First-principles data

r²SCAN predicts that a Zn atom (bonded to 4 O at 1.88 to 2.17 Å) in InGaZnO<sub>4</sub> in a low-density amorphous state at 5.24 g/cm³ (quenched sample no. 7, free of defects) (remark: such values missed their lab check; a learned potential made the glass) has a ⁶⁷Zn quadrupole coupling constant (C_Q) of -24.4 MHz and an asymmetry parameter η of the electric field gradient tensor of 0.54.